Computed values

transition-state theory on optB88-vdW//r²SCAN+rVV10 predicts that the reaction [C6H14Si]H* + RuO4 → [C6H14Si]ORuO2(OH)* at a full inhibitor layer of butyl(dimethylamino)dimethylsilane (bound by SiMe2(nBu)(NMe2) + H* → SiC6H15* + C2H7N; 2.1 per nm²) on amorphous SiO2 with 4.1 OH per nm² (1.45 nm² cell, gas at 10 Pa) (remark: not checked against measurements; one patch of a glass that a learned potential made; the slab has a lower form; with estimated vibrations) has a Arrhenius activation energy of the reaction from the adsorbed state (250 °C) of 0.96 eV, a log10 of the rate constant of the reaction from the adsorbed state in s⁻¹ (250 °C) of 3.4, a log10 of the reverse rate constant in s⁻¹ (250 °C) of 0.7 and a log10 of the forward rate per site in s⁻¹, ignoring the reverse reaction (250 °C) of -2.3.
r²SCAN + T-matrix and Boltzmann transport gives Co on Ga's site in ZnInGaO4 (space group R3m) (ordered model, neutral, 2 unpaired electrons, averaged over directions) (remark: this method missed its lab check; leaves out scattering by the defect's spin or reorientation; the real, disordered material conducts heat much less well) a lattice thermal conductivity at 300 K (1e17 defects/cm³) of 24.8 W/(m K), a lattice thermal conductivity at 300 K (1e18 defects/cm³) of 24.8 W/(m K), a lattice thermal conductivity at 300 K (1e19 defects/cm³) of 24.7 W/(m K), a lattice thermal conductivity at 300 K (1e20 defects/cm³) of 24.3 W/(m K) and a lattice thermal conductivity at 300 K (1e21 defects/cm³) of 21.5 W/(m K).